{"compound": "wurtzite AlN", "system": "-2.25% strain applied along the [11-20] axis", "method": "rSCAN", "elastic strain energy [meV per atom]": 6.148, "applied uniaxial stress (σ > 0 for tension) [GPa]": -8.493}
{"compound": "zinc-blende GaAs", "space_group": "F-43m", "system": "+2.25% shear strain between [110] and [001]", "method": "PET-OMat-S+D3(BJ) (machine-learned potential)", "elastic strain energy [meV per atom]": 1.953, "τ_shear [GPa]": 1.174}
{"compound": "AlBP2", "space_group": "P-4m2", "system": "-0.75% equibiaxial strain in (110)", "method": "PET-OMat-S (machine-learned potential)", "elastic strain energy [meV per atom]": 1.188, "average in-plane normal stress (+ tensile, − compressive) [GPa]": -1.592}
{"compound": "PbTiO3", "space_group": "P4mm", "system": "+1% equibiaxial strain in (001)", "method": "PET-OMAD-S (machine-learned potential)", "elastic strain energy [meV per atom]": 1.053, "average in-plane normal stress (+ tensile, − compressive) [GPa]": 1.435}
{"compound": "C", "space_group": "R-3m", "system": "+2.4% biaxial strain in the (0001) plane, other dimensions held", "method": "GFN1-xTB (tight binding)", "elastic strain energy [meV per atom]": 43.02, "average in-plane normal stress (+ tensile, − compressive) [GPa]": 31.44}
{"compound": "rock-salt PbTe", "space_group": "Fm-3m", "system": "+1% biaxial strain in the (001) plane", "method": "PET-OMat-S (machine-learned potential)", "elastic strain energy [meV per atom]": 2.145, "average in-plane normal stress (+ tensile, − compressive) [GPa]": 0.945}
{"compound": "K3AuO", "space_group": "Pm-3m", "system": "-0.5% equibiaxial strain in (001)", "method": "DFT-r2SCAN", "elastic strain energy [meV per atom]": 0.350, "average in-plane normal stress (+ tensile, − compressive) [GPa]": -0.282}
{"compound": "wurtzite ZnS", "system": "+2.25% (0001) biaxial strain, out-of-plane dimension fixed", "method": "DFT (LDA)", "elastic strain energy [meV per atom]": 10.73, "average in-plane normal stress (+ tensile, − compressive) [GPa]": 4.143}
{"compound": "rocksalt MgS", "system": "+1.5% strain applied along the [110] axis", "method": "SevenNet-0 (machine-learned potential)", "elastic strain energy [meV per atom]": 1.134, "applied uniaxial stress (σ > 0 for tension) [GPa]": 1.354}
{"compound": "HfSiC2", "space_group": "R3m", "system": "+2% uniaxial strain along [0001], other dimensions held", "method": "DFT-r2SCAN", "elastic strain energy [meV per atom]": 6.124, "applied uniaxial stress (σ > 0 for tension) [GPa]": 7.449}
{"compound": "zincblende GaP", "system": "-0.75% equibiaxial strain in (001)", "method": "GFN1-xTB (tight binding)", "elastic strain energy [meV per atom]": 0.849, "average in-plane normal stress (+ tensile, − compressive) [GPa]": -0.822}
{"compound": "wurtzite ZnO", "space_group": "P63mc", "system": "-1.5% biaxial strain in the (0001) plane, other dimensions held", "method": "DFT-PBEsol", "elastic strain energy [meV per atom]": 7.024, "average in-plane normal stress (+ tensile, − compressive) [GPa]": -5.162}
{"compound": "Mo", "space_group": "Im-3m", "system": "+3% shear strain between [001] and [110]", "method": "spline MEAM (force field)", "elastic strain energy [meV per atom]": 4.315, "τ_shear [GPa]": 2.922}
{"compound": "zincblende InP", "system": "+1.5% (111) biaxial strain, out-of-plane dimension fixed", "method": "WC", "elastic strain energy [meV per atom]": 5.582, "average in-plane normal stress (+ tensile, − compressive) [GPa]": 2.223}
{"compound": "AlB2N2P", "space_group": "P3m1", "system": "-1% equibiaxial strain in (0001)", "method": "LAK", "elastic strain energy [meV per atom]": 3.188, "average in-plane normal stress (+ tensile, − compressive) [GPa]": -5.043}
{"compound": "beta-NaN3", "system": "+1.6% (0001) biaxial strain, out-of-plane dimension fixed", "method": "DFT (LDA)", "elastic strain energy [meV per atom]": 1.265, "average in-plane normal stress (+ tensile, − compressive) [GPa]": 0.901}
{"compound": "InAlP2", "space_group": "P-4m2", "system": "-3.6% uniaxial strain along [100], other dimensions held", "method": "PET-OMat-S (machine-learned potential)", "elastic strain energy [meV per atom]": 12.82, "applied uniaxial stress (σ > 0 for tension) [GPa]": -4.983}
{"compound": "antifluorite Na2Se", "system": "uniaxial [001] strain of +3%, laterally clamped", "method": "DFT-PBEsol", "elastic strain energy [meV per atom]": 3.030, "applied uniaxial stress (σ > 0 for tension) [GPa]": 1.336}
{"compound": "hcp Y", "system": "-0.75% equibiaxial strain in (11-20)", "method": "MACE-MPA-0 (machine-learned potential)", "elastic strain energy [meV per atom]": 1.015, "average in-plane normal stress (+ tensile, − compressive) [GPa]": -0.673}
{"compound": "Zn2STe", "space_group": "R3m", "system": "+1.5% equibiaxial strain in (0001)", "method": "Stillinger-Weber (force field)", "elastic strain energy [meV per atom]": 6.462, "average in-plane normal stress (+ tensile, − compressive) [GPa]": 2.725}
{"compound": "zinc-blende AlAs", "space_group": "F-43m", "system": "-3% uniaxial strain along [111]", "method": "GFN1-xTB (tight binding)", "elastic strain energy [meV per atom]": 5.893, "applied uniaxial stress (σ > 0 for tension) [GPa]": -2.838}
{"compound": "Hf2Ge", "space_group": "I4/mcm", "system": "+2.4% (001) biaxial strain, out-of-plane dimension fixed", "method": "DFT-PBEsol", "elastic strain energy [meV per atom]": 22.23, "average in-plane normal stress (+ tensile, − compressive) [GPa]": 7.455}
{"compound": "wurtzite GaN", "space_group": "P63mc", "system": "-1.6% equibiaxial strain in (11-20)", "method": "PET-OMat-S (machine-learned potential)", "elastic strain energy [meV per atom]": 7.185, "average in-plane normal stress (+ tensile, − compressive) [GPa]": -6.065}
{"compound": "hexagonal TiB2", "system": "+1% equibiaxial strain in (0001)", "method": "DFT-PBEsol", "elastic strain energy [meV per atom]": 3.572, "average in-plane normal stress (+ tensile, − compressive) [GPa]": 6.684}